Calculations on a complex of one oxygen vacancy and 2 hydrogen atoms near the interface of Al2O3 on Al0.25Ga0.75N(0001) (0.8 Å into the amorphous Al2O3 from interface 1, the Ga face, (0001), of Al0.25Ga0.75N against Al2O3) with r²SCAN (remark: one site in one model; a metastable level in HSE06; the passivant doesn't stay bonded at the defect; includes a wider rearrangement of the stack; its depth differs with its charge; the same calculation in HSE06 missed its lab check) yield a +4/+3 trap level above the Al0.25Ga0.75N valence band edge of 1.91 eV and a +3/+2 trap level above the Al0.25Ga0.75N valence band edge of 0.28 eV.

With HSE06, we obtain for the O-for-N substitution at a threefold N bonded to two Si and one Ga, close to the interface between Si3N4 and the polar faces of Al0.25Ga0.75N (1.4 Å into the amorphous Si3N4 from interface 1, the metal face, (0001), of Al0.25Ga0.75N against Si3N4) (remark: one site in one model; one charge is only metastable; the glass itself may hold the carrier; the defect moves or rebonds away from this site; this method missed its lab check) a 0/-1 trap level above the Al0.25Ga0.75N valence band edge of 4.16 eV.